First-principles data

Compound, System, Theory, Remark, Energy of interstitial or interstitialcy Mn above the most favourable Mn configuration there [eV]
lateral Mn diffusion within the coincidence-lattice interface of Cu(111) on Ti-terminated TiN(111), "4:3 lattice match, 30° rotation, strains of -2.4% and -2.4% in TiN", r²SCAN, this method missed its lab check; an idealized interface; may depend on the cell's width, 0.88